Calculated properties

La$_{2}$Ag$_{17}$ (R$\bar{3}$m) by PET-OMat-S (machine-learned potential) -> VRH shear modulus G 19.62 GPa, Young's modulus (Voigt–Reuss–Hill average) 54.14 GPa, C$_{11}$ 104.7 GPa, C$_{12}$ 63.63 GPa, C$_{13}$ 54.53 GPa, C$_{33}$ 119.7 GPa